Crystal & Space group & Theory & CIE L* & CIELAB a* & CIELAB b* & Metric chroma C*$_{ab}$ \\
\hline
Mo3Re2C & P4132 & r2SCAN & 83 & -1 & 5 & 5 \\
V$_6$SnAs & Pm$\bar{3}$ & r2SCAN & 82 & 2 & 2 & 2 \\